Ni(tmeda) adsorbed on Al-terminated NiAl(100), tmeda: tetramethylethylenediamine by rev-vdW-DF2 (remark: this method missed its lab check) -> formation energy (against Ni(s), CH4(g), NH3(g) and H2(g)) 3.55 eV
a-La2Si2O7, reaction Si-O + CH3OH → Si-OCH3 + H-O of one molecule with one Si-O bond, attack at the Si of one SiO4 unit, 1.66 Å bond taken as typical, leaving O shared by 2 Si with a bridging angle of 118° by PBE0-D3(BJ) on r2SCAN+rVV10 geometries (remark: not checked against measurements; a learned potential made the glass; other bonds change too; the search is unsure in glasses with a metal) -> energy of the molecule beside the bond before it reacts (relative to the free gas and the empty glass) 1.29 eV
SiO2 on Si0.75Ge0.25(110) strained to Si, O atom (bonded to 2 Si at 1.62 Å with an angle of 138°; 2.2 Å from the defect's centre; 1.8 Å into the amorphous SiO2 from the interface) at a Si dangling bond (backed by two O and one Si) with added Cl (charge 0; 1.8 Å into the amorphous SiO2 from the interface) in a stack by PBEsol ΔSCF on HSE06 geometries (remark: atoms' shifts narrowly missed their lab check; one small model of the interface) -> core-level O 1s binding-energy shift (relative to the same atom without the defect) 0.17 eV, initial-state part of the O 1s shift (relative to the same atom without the defect) 0.17 eV, final-state (screening) part of the O 1s shift (relative to the same atom without the defect) 0.00 eV
initially unpassivated silicon (111), 2×2 adatom model with rest atoms, after adsorbing 15.6 fluorine atoms per nm², cell area 1.53 nm² by r2SCAN+rVV10 (remark: a rebuilt layer, which a real surface needn't reach; from a provisional projection) -> mean F-Si ICOHP (added F bonded to 1 Si) -8.74 eV, mean F-Si bond order ICOBI (added F bonded to 1 Si) 0.69
[Sn(C3H2O4)(OH)]⁻ anion in water, trigonal pyramidal, singlet, ligand bound by 2 carboxyl O; ligand, in any protonation state: malonate by B3LYP-D4/C-PCM with 12 explicit outer waters -> mean bond length from Sn to the ligand's carboxyl O 2.220 Å, mean bond length from Sn to hydroxide 2.093 Å, number of hydrogen bonds donated to the outer waters 1, number of hydrogen bonds accepted from the outer waters 7
intermetallic Ni3Al in Pm-3m, cubic, site-exchange disorder, S = 0.49, where S = 1 is full order and S = 0 a random alloy, magnetic moments started ferromagnetic by r2SCAN on PBEsol geometries (remark: any ferromagnetism of this host is weak, and may not be real; this functional tends to overestimate metals' moments) -> density of states at the Fermi level 0.79 states/(eV atom), energy above the perfect crystal 0.101 eV/atom
cobalt silicide (CoSi2) in Fm-3m, cubic, hydrogen trapped by the cobalt vacancy, H coordination: 2 Si, incl. E_f(V_Co) vs. elemental Co, H source: H2 gas by PBEsol on rescaled r2SCAN geometries (remark: not checked against measurements) -> solution energy (without zero-point energy) 2.66 eV, solution energy (with zero-point energy from r2SCAN) 2.69 eV
TiN(111), with a full layer of NH in the places of the next N, reaction N-H* + GaMe3 → N-GaMe2* + CH4 (first ligand exchange), surface supercell of 0.93 nm² by r2SCAN+rVV10 -> zero-point correction to the activation barrier (from the adsorbed state) -0.11 eV, zero-point correction to the transition-state energy (relative to the separated reactants) -0.09 eV, zero-point correction to the adsorption energy before reaction 0.02 eV, zero-point correction to the reaction energy (from the separated reactants to the separated products) -0.03 eV
intermetallic CuAl2 in I4/mcm, tetragonal, Cd at the Al position by DFT (r2SCAN) -> Bader charge of Cd -0.14 e, magnetic moment of Cd 0 μB, relaxation volume 6.0 Å³, shortest Cd-Cu distance 2.66 Å, shortest Cd-Al distance 2.79 Å
adsorbed CH3 on IrAl(110) (mixed Al/Ir termination, Cl precoverage 7.8 nm⁻²), A = 1.02 nm² by rev-vdW-DF2 (remark: the layer rearranges into a higher form than its reference, and a lower one may exist) -> shortest bond from adsorbate C to surface Ir 2.17 Å, longest C-H bond length within the adsorbate 1.10 Å
aminated m-HfO2(001) surface with bridging NH2 and bridging OH coverages of 3.8 and 3.8 nm⁻², respectively, F atom (bonded to Mo; accepting an H bond from N, accepting an H bond from O; one of 4 alike) of intact adsorbed MoF6, coverage = 0.95/nm2 by HSE06 ΔSCF on r2SCAN+rVV10 geometries (remark: not checked against measurements; the surface is metastable, as it has a lower form; at best metastable, as a reacted form is lower) -> core-level F 1s binding-energy shift (relative to F bonded to Mo in gaseous MoF6) -3.61 eV
β-Ga2O3, O vacancy next to Be at the Ga position, charge 0, spin 1/2, on the Ga site with 4 O at a mean 1.84 Å and the O site with 3 Ga at a mean 1.91 Å, about Cs symmetry, nucleus: Ga with 5 O at 1.93 to 2.07 Å, with the most spin, mean of 2 alike by hybrid DFT (HSE06) (remark: this charge is never the stable one) -> quadrupole coupling eQVzz/h of ⁶⁹Ga 23.9 MHz, field-gradient asymmetry η 0.16, net spin on the atom (in its Voronoi cell) 0.240 electrons, net s spin on the atom (in its PAW sphere) 0.061 electrons, net p spin on the atom (in its PAW sphere) 0.046 electrons, net d spin on the atom (in its PAW sphere) 0.011 electrons
short-circuited Mo(110)/ZrO2(001)/Mo(110) capacitor with a polar Pca2_1 film, 8 cation planes thick, bcc Mo strained to fit the film, abrupt single-domain model, polarization counted from cubic fluorite, with 1/2 O added for each outermost cation at its top interface, polarized toward the top interface by PBEsol on r2SCAN+rVV10 geometries (remark: not checked against measurements) -> out-of-plane electric field in the film (negative if it opposes the polarization) -0.1 MV/cm
tetragonal PbTiO3(001) thin film (space group P4mm) with iron (001) top and bottom electrodes shorted together, 17 cation planes thick, ending in TiO2, bcc Fe strained to fit the film, abrupt single-domain model, at the interface that the polarization points toward by r2SCAN+rVV10 (remark: not checked against measurements) -> distance from the film's outermost cations to the electrode's first plane 1.83 Å, buckling of the electrode's first plane 0.00 Å, Bader charge of the nearer half of the electrode 1.57 e/nm², mean magnetic moment in the electrode's first plane 2.88 μB, mean Bader charge of the film's outermost O -1.26 e, greatest height of the film's O beyond its outermost cations -0.16 Å
the gas-phase ion-pair formation e⁻ + V(OH)(OEt)3 → V(OEt)3⁺ + OH⁻ + e⁻ by PBE0-D3(BJ)//ωB97X-D3(BJ) (remark: not checked against measurements) -> thermochemical threshold energy at 0 K 8.69 eV
beta-SiC, Mo at the Si position, 3C polytype, charge 0, spin 1, about Td symmetry, nucleus: C with 3 Si at 1.87 Å and 1 Mo at 2.03 Å, 2.03 Å from the atom with the most spin, mean of 4 alike by hybrid DFT (HSE06) -> isotropic ¹³C hyperfine coupling a -13.6 MHz, axial ¹³C hyperfine coupling b (A∥ = a + 2b) -0.38 MHz, net spin on the atom (in its Voronoi cell) 0.032 electrons, net s spin on the atom (in its PAW sphere) -0.004 electrons, net p spin on the atom (in its PAW sphere) -0.015 electrons